{"formula": "a-SiO2/β-Ga2O3(-201)", "case": "Ga atom (bonded to 4 O at 1.83 to 1.88 Å; 5.2 Å into the β-Ga2O3 from the interface) in a stack", "xc": "HSE06 hybrid DFT", "remark": "one small model of the interface", "IAO atomic charge of gallium in the electronic ground state [e]": 1.14}
{"formula": "a-HfO2/a-InGa3Zn2O8 stack", "case": "Ga atom (bonded to 5 O at 1.85 to 2.21 Å; 6.8 Å into the amorphous InGa3Zn2O8 from the interface) in a stack", "xc": "HSE06 hybrid DFT", "remark": "one small model of the interface", "IAO atomic charge of gallium in the electronic ground state [e]": 1.10}